Calculated properties

| Formula | Space group | Theory | Volume [Å^3/atom] |
|---|---|---|---|
| RhVO4 | I4_1md, #109 | r2SCAN | 10.1 |
| CaGa2F6 | R-3, #148 | r2SCAN | 21.0 |
| ScAuZn2 | F-43m, #216 | PBEsol | 16.2 |
| MgPdBi | F-43m, #216 | r2SCAN | 22.5 |
| YSb4Te3 | Pm-3m, #221 | PBE | 31.5 |
| TiOF2 | Cc, #9 | r2SCAN+rVV10 | 12.3 |
| Sr2Tl5In | Amm2, #38 | PBEsol | 28.8 |
| TaNbNF7 | P21 | r2SCAN+D4 | 17.6 |
| LiSr2AgH6 | P4/mmm, #123 | r2SCAN | 11.9 |
| Zr2S | P-3m1, #164 | r2SCAN+rVV10 | 20.2 |
| KTlF2 | P4/mmm, #123 | optB86b-vdW | 20.5 |
| InSn2SbO8 | C2/m, #12 | r2SCAN | 12.2 |